Calculated properties

Task: estimate the r2SCAN on r2SCAN+rVV10 geometries result for P-doped 2H-WS2 (P63/mmc, 6.25% of S sites substituted, 2.3×10²¹ cm⁻³) (bulk layered crystal, periodic array of neutral dopants, at the undoped r2SCAN+rVV10 lattice, no spin-orbit coupling) (remark: not checked against measurements).
Answer: shift on doping of the lowest level into which the valence band edge splits -0.808 eV, spectral weight of the lowest level into which the valence band edge splits 11 %, shift on doping of the second-lowest level into which the valence band edge splits 0.273 eV and spectral weight of the second-lowest level into which the valence band edge splits 88 %

Task: estimate the LAK on r2SCAN geometries result for the 4H polytype of SiC (P6₃mc) with tellurium substituted for 2.08% of its carbon atoms (1.0×10²¹ dopants per cm³) (periodic array of neutral dopants, site beside 4 Si (hexagonal), at the undoped r2SCAN lattice, site symmetry m, no spin-orbit coupling) (remark: not checked against measurements; another form is close in energy, and other methods may prefer it).
Answer: shift on doping of the lowest level into which the valence band edge splits -0.384 eV, spectral weight of the lowest level into which the valence band edge splits 14 %, shift on doping of the second-lowest level into which the valence band edge splits 0.061 eV, spectral weight of the second-lowest level into which the valence band edge splits 45 %, shift on doping of the third-lowest level into which the valence band edge splits 0.230 eV and spectral weight of the third-lowest level into which the valence band edge splits 31 %

Q: What does TASK on r2SCAN geometries give for β-Ga2O3 (C2/m) with substitutional Sb_Ga at a concentration of 1.6×10²¹ cm⁻³ (4.17% of Ga sites) (periodic array of neutral dopants, site beside 6 O, at the undoped r2SCAN lattice, site symmetry m, no spin-orbit coupling) (remark: not checked against measurements; another form is close in energy, and other methods may prefer it)?
A: The shift on doping of the lowest level into which the valence band edge splits is -0.074 eV, the spectral weight of the lowest level into which the valence band edge splits is 16 %, the shift on doping of the second-lowest level into which the valence band edge splits is -0.011 eV and the spectral weight of the second-lowest level into which the valence band edge splits is 76 %.

Task: estimate the r²SCAN result for zinc-blende SiC (3C, F-43m) with 6.25% B substitution on the C sublattice (3.0×10²¹ dopants/cm³) (periodic array of neutral dopants, at the undoped r2SCAN lattice, no spin-orbit coupling) (remark: not checked against measurements).
Answer: shift on doping of the lowest level into which the valence band edge splits -0.629 eV, spectral weight of the lowest level into which the valence band edge splits 24 %, shift on doping of the second-lowest level into which the valence band edge splits 0.455 eV and spectral weight of the second-lowest level into which the valence band edge splits 75 %

Task: estimate the r²SCAN result for Ge (Fd-3m) substitutionally doped with 1.4×10²¹ cm⁻³ Tl (3.12 at.%) (periodic array of neutral dopants, at the undoped r2SCAN lattice, no spin-orbit coupling, conduction band edge taken at L) (remark: not checked against measurements).
Answer: shift on doping of the lowest level into which the valence band edge splits -1.013 eV, spectral weight of the lowest level into which the valence band edge splits 9 %, shift on doping of the second-lowest level into which the valence band edge splits 0.266 eV and spectral weight of the second-lowest level into which the valence band edge splits 88 %

Task: estimate the r²SCAN result for 4H-SiC (P63mc) with Sb on 1.56% of the C sites (7.6×10²⁰ cm⁻³) (periodic array of neutral dopants, site beside 4 Si (hexagonal), at the undoped r2SCAN lattice, site symmetry 3m, no spin-orbit coupling) (remark: not checked against measurements; another form is close in energy, and other methods may prefer it; the valence band edge is ill-defined).
Answer: shift on doping of the lowest level into which the valence band edge splits -0.202 eV, spectral weight of the lowest level into which the valence band edge splits 53 %, shift on doping of the second-lowest level into which the valence band edge splits 0.327 eV and spectral weight of the second-lowest level into which the valence band edge splits 43 %

Task: estimate the TASK on r2SCAN geometries result for zinc-blende SiC (3C, F-43m) with 6.25% Sb substitution on the C sublattice (3.0×10²¹ dopants/cm³) (periodic array of neutral dopants, at the undoped r2SCAN lattice, no spin-orbit coupling) (remark: not checked against measurements).
Answer: shift on doping of the lowest level into which the valence band edge splits -0.792 eV, spectral weight of the lowest level into which the valence band edge splits 40 %, shift on doping of the second-lowest level into which the valence band edge splits 0.685 eV and spectral weight of the second-lowest level into which the valence band edge splits 54 %

Task: estimate the TASK on r2SCAN geometries result for GaN (P63mc) with Zn on 1.39% of the Ga sites (6.1×10²⁰ cm⁻³) (periodic array of neutral dopants, at the undoped r2SCAN lattice, no spin-orbit coupling) (remark: not checked against measurements).
Answer: shift on doping of the lowest level into which the valence band edge splits -0.178 eV, spectral weight of the lowest level into which the valence band edge splits 18 %, shift on doping of the second-lowest level into which the valence band edge splits 0.105 eV and spectral weight of the second-lowest level into which the valence band edge splits 79 %